{"formula": "ordered Ge0.75Si0.25 (010)", "sg": "No. 44", "case": "13.1 Å film, hydrogen-capped", "xc": "r2SCAN+D3(BJ)", "electron affinity χ [eV]": 3.64}
{"formula": "tetragonal BaTiO3", "sg": "No. 99", "case": "neutral missing Ba atom, 30-atom cell", "xc": "r²SCAN", "largest atomic spin magnetic moment [μ_B]": 0.203}
{"formula": "GeSi3C3Sn", "sg": "No. 25", "xc": "MACE-MPA-0 (machine-learned potential)", "Debye characteristic temperature from elastic data [K]": 502.8}
{"formula": "ordered PtS0.4Se1.6", "sg": "No. 164", "xc": "GFN1-xTB (tight binding)", "DOS near E_F (about ±0.4 eV) [states/eV per atom]": 0.334}